Calculated properties

At the r2SCAN+rVV10 level, the reaction Ga(C2H5)3(g) → Ga(C2H5)2* + C2H5* (dissociative adsorption) at the two atoms of one dimer (bare Si and bare Si) on otherwise Cl-covered Si(001)-2×1 (2.36 nm² cell) (remark: this method missed its lab check on barriers; no saddle was found) shows an activation barrier (from the start of the path) of 0.00 eV. According to HSE06 ΔSCF on r2SCAN geometries, an In atom (with a share of the trapped electrons; neighbours O at 2.10, 2.19, 2.22 and 2.34 Å; nearest metal In at 2.81 Å; 3.29 Å from the defect) at interstitial H (charge -1; as a hydroxyl; nearest metals In at 2.6 Å, In at 2.7 Å, In at 3.0 Å, In at 3.0 Å and In at 3.1 Å) in amorphous indium gallium zinc oxide with an atomic ratio of In:Ga:Zn = 3:1:2 (remark: not checked against measurements; a learned potential made the glass; the structure isn't a minimum in HSE06; it may ionize in a larger cell; metals trap two of the electrons, and in HSE06 such forms are almost never as stable as charge +1; includes a lasting rearrangement of the glass; without the cell's charged background, about 0.2 eV higher per unit of positive charge) has a core-level In 3d binding-energy shift (relative to its element's mean in the defect-free film) of -0.83 eV. At the ωB97M-V//ωB97X-D3(BJ) level, the gas-phase reaction Si(CH3)3(N(CH3)2) + Si(OH)(NH2)3 → Si(CH3)3(OSi(NH2)3) + HN(CH3)2 (second reactant: a molecular model of a silanol on nitride; surface modeled: silicon nitride) (remark: not checked against measurements) shows a reaction enthalpy at 298 K of -69.2 kJ/mol, a Gibbs energy of reaction at 100 °C and 1 bar of -64.2 kJ/mol, a Gibbs energy of reaction at 200 °C and 1 bar of -62.2 kJ/mol, a Gibbs energy of reaction at 300 °C and 1 bar of -60.0 kJ/mol and a Gibbs energy of reaction at 400 °C and 1 bar of -57.7 kJ/mol. According to r2SCAN-D4/SMD//B3LYP-D4, the aqueous oxidation of the Si-Ge bond of Si(GeH3)2(OH)-GeH3 (a cluster model of SiGe) by H2O2 (3 further explicit waters, etchant at 1 mol/L, an alternative to the lowest path found, multistep oxidation) (remark: this method missed its lab check; ωB97M-V's barriers for Ge and SiGe are far above those from measured etch rates) has a Gibbs energy barrier at 25 °C (largest rise from the reactants or any minimum reached first) of 63.1 kJ/mol. According to rev-vdW-DF2//r2SCAN+rVV10, the reaction Mo(CO)6 → MoC6O6(NH2)* (in which the surface's Si-N bond parts, with what it took from the surface in brackets) at a full inhibitor layer of methanesulfonic acid (bound by MeSO3H + NH2* → CH3SO3* + NH3; 3.4 per nm²), less one molecule per cell, on amorphous Si₃N₄, surface groups: 4.3 NH₂/nm² + 4.3 NH/nm² (slab cell with a surface area of 1.16 nm²) (remark: not checked against measurements; its edge-sharing tetrahedra may be unusually reactive; one patch of a glass that a learned potential made; the slab has a lower form) has a transition-state energy (relative to the separated reactants) of 1.54 eV, an activation barrier (from the adsorbed state) of 2.12 eV, a shift of the transition-state energy by the inhibitor (inhibited less uninhibited surface, each at its best site) of 0.50 eV and a reaction energy (from the separated reactants to the adsorbed products) of 0.51 eV. According to LAK on r2SCAN geometries, an O atom (bonded to 3 In and 1 Zn; 3.62 Å from the defect) at interstitial H (charge +1; as a hydroxyl; nearest metals Zn at 2.3 Å, Zn at 2.6 Å, In at 2.6 Å, In at 2.6 Å and Ga at 2.8 Å) in amorphous indium gallium zinc oxide with an atomic ratio of In:Ga:Zn = 5:1:3 (remark: such values missed their lab check; a learned potential made the glass) has a quadrupole coupling C_Q of ¹⁷O of -0.70 MHz. At the ωB97X-D3(BJ) level, gaseous Mo(OSi(OH)3)(CO)2(NO) shows a dipole moment of 3.66 D. According to GGA-PBEsol, Ni in place of Si at the Σ = 5 (210) symmetric tilt grain boundary (tilt axis [001]) in fluorite NiSi₂ (antisite atoms at a planar density of 1 per 1.30 nm²) (remark: not checked against measurements; the cut leaves faces that lie above the crystal's plain ones) has a Rice-Wang change in the work of separation per antisite atom (negative if embrittling) (antisite atom at its most stable site on either fracture surface) of 0.78 eV. According to r2SCAN + Landauer transport, Mn at the (10-13)[1-210] symmetric tilt grain boundary in hcp Ru (substituting for Ru, 1.5 solute atoms per nm²) (remark: this method missed its lab check on pure metals' clean boundaries; the functionals differ widely on the added resistance; what a magnetic solute adds depends strongly on the functional; may not be converged) has a specific resistance added to the clean boundary's of 0.043 fΩ m², a specific resistance of 0.362 fΩ m², a mean electron reflection probability of 39.0 % and a Landauer conductance per area of 1.076 ×10¹⁵ S/m². According to r2SCAN ΔSCF, an O atom (bonded to 2 Ti at 2.02 to 2.19 Å and 2 Zr at 2.14 to 2.23 Å; 1.6 Å into the orthorhombic Hf0.5Zr0.5O2 from the electrode's outer plane that the polarization points away from) in a stack of orthorhombic Hf₀.₅Zr₀.₅O₂ thin film between (111)-oriented TiN electrodes, with 5.6 additional oxygen atoms per square nanometer (remark: atoms' shifts narrowly missed their lab check; one small model of the interface; the oxide has a head-to-head domain wall; the shift's zero is unsure by a few tenths of an eV) has a core-level O 1s binding-energy shift (relative to the mean line 3 to 5.5 Å from the metal in the orthorhombic Hf0.5Zr0.5O2) of -1.15 eV. At the LAK on r2SCAN geometries level, a Zn atom (bonded to 3 O; to 4 O without the defect; 2.28 Å from the defect) at an O vacancy (charge +2; the missing O was bonded to 2 Ga and 1 Zn; nearest metals Ga at 2.2 Å, Zn at 2.3 Å, Ga at 2.6 Å, Zn at 3.0 Å and Ga at 3.3 Å) in InGaZnO₄ (amorphous, low density, 5.24 g/cm³) (remark: such values missed their lab check; a learned potential made the glass; the structure isn't a minimum in HSE06; includes a lasting rearrangement of the glass) shows a quadrupole coupling C_Q of ⁶⁷Zn of 45.3 MHz. According to HSE, monoclinic Hf₀.₅Zr₀.₅O₂ (P21/c) missing 6.25% of its O atoms, with the resulting vacancies uncompensated (zero pressure, one Hf₁₆Zr₁₆O₆₀ SQS) (remark: not checked against measurements) has a theoretical band gap (counting any defect levels) of 1.41 eV.